At the RPBE//r2SCAN+rVV10 level, the etch step *MoF4 + *F → MoF5(g) (the Mo is an adatom, and takes F from the terrace) on Mo(110) with 0.9 F per nm² on its terrace (1.12 nm² cell) (remark: not checked against measurements) shows an activation energy of 1.09 eV and a backward barrier from the adsorbed product state of -0.01 eV.